When Pb4Sn4S2Te5Se [P2/m] is calculated with revTPSS (remark: doubtful: it includes the strain energy of another functional's geometry), the mixing energy relative to Pb2Sn2SSe3 and Pb2Sn2STe3 in the R-3m structure is 5.418 meV per atom.